{"formula": "TiNb₂AlC₂", "sg": "P6₃/mmc", "case": "on the lattice of HfNb2AlC2", "xc": "SOGGA", "calculated band gap [eV]": 0.00}
{"formula": "Ba₂TlSbO₆", "sg": "Fm3̄m", "xc": "r2SCANh", "calculated band gap [eV]": 1.03}
{"formula": "β-BaCu₂S₂", "case": "+1.8% shear strain between [001] and [100]", "xc": "LDA", "calculated band gap [eV]": 0.35, "experiment": "unstrained BaCu2S2 (phase not stated): band gap = 2.3 eV"}
{"formula": "C₂H₈N₄O₃", "sg": "P2₁/c", "xc": "optB86b-vdW", "calculated band gap [eV]": 5.29}
{"formula": "hexachlorobenzene (C₆Cl₆)", "case": "+1% biaxial strain in the (100) plane", "xc": "HSE06+D3", "calculated band gap [eV]": 4.65}
{"formula": "WGeO₄", "sg": "P4/mmm", "case": "at 6 GPa", "xc": "LAK", "calculated band gap [eV]": 0.00}
{"formula": "Cs2NaP", "sg": "P63/mmc", "xc": "PBEsol", "calculated band gap [eV]": 0.45}
{"formula": "VCo₂PdN", "sg": "P4/mmm", "xc": "PBEsol", "calculated band gap [eV]": 0.00}
{"formula": "CuZrP₂", "sg": "P4/nmm", "case": "at 6 GPa", "xc": "LDA", "calculated band gap [eV]": 0.00}
{"formula": "Fr₃CuAg₂P₂", "sg": "C2/m", "xc": "r2SCAN", "calculated band gap [eV]": 1.44}
{"formula": "Ba₂ScBiN₆", "sg": "P4/mmm", "case": "+2.4% uniaxial strain along [110]", "xc": "MGGAC", "calculated band gap [eV]": 0.00}
{"formula": "LuCuSSe", "sg": "C2/m", "xc": "N12-SX", "calculated band gap [eV]": 1.85}
{"formula": "NaGaCl3Br", "sg": "Cc", "xc": "PBEsol", "calculated band gap [eV]": 3.68}
{"formula": "CoCuAl₃", "sg": "I4mm", "xc": "WC", "calculated band gap [eV]": 0.00}
{"formula": "C₉H₆AuClN₃PS₃", "sg": "P1̄", "case": "at 4 GPa", "xc": "HSE06+D3", "calculated band gap [eV]": 3.69}
{"formula": "ZrTiNi₂Si₂", "sg": "R3m", "case": "on the lattice of ZrTiPt2Si2", "xc": "r2SCAN", "calculated band gap [eV]": 0.68}
{"formula": "Bi₂SO₅", "sg": "P1", "xc": "HSE06", "calculated band gap [eV]": 3.26}
{"formula": "In₄Al₃P₆Sb", "sg": "R3m", "xc": "PBEsol", "calculated band gap [eV]": 0.39}
{"formula": "C₇H₆ClN₃O₄S₂", "sg": "P1", "case": "+1.5% biaxial strain in the (001) plane, other dimensions held", "xc": "r2SCAN+D3(BJ)", "calculated band gap [eV]": 3.73}
{"formula": "C13H6S12", "sg": "P-1", "xc": "HSE12", "calculated band gap [eV]": 2.25}
{"formula": "CdF2", "sg": "Pnma", "xc": "HSE06", "calculated band gap [eV]": 4.81, "experiment": "CdF2 (Fm-3m): band gap = 8.0 eV (approximate value)"}
{"formula": "PbBi₃O₇", "sg": "C222₁", "xc": "optB88-vdW", "calculated band gap [eV]": 0.00}
{"formula": "Pb5GeO8", "sg": "P-1", "xc": "HSE06", "calculated band gap [eV]": 3.30}
{"formula": "CaPt₂Au₄", "sg": "I4/mmm", "case": "+1.2% uniaxial strain along [110]", "xc": "HSE06", "calculated band gap [eV]": 0.00}